DFT (r2SCAN) gives monoclinic NbIr [P21/m] a Fermi-level DOS including spin-orbit effects of 0.63 per eV per atom and a cohesive energy with SOC of 6.96 eV per atom.